Task: estimate the r2SCAN+rVV10 result for GaN(101̄0) with one OH on each top Ga and one H on each top N, after adsorption of 4.1 HF per nm² (0.99 nm² slab cell) (remark: a rebuilt layer, which a real surface needn't reach; from a provisional projection).
Answer: pre-modification ⟨ICOHP(N–Ga)⟩ over unbroken backbonds of outward-displaced surface N coordinated by 1 added H -5.51 eV and mean ICOHP of unbroken N–Ga backbonds after surface modification (lifted surface N bound to 1 added H) -5.24 eV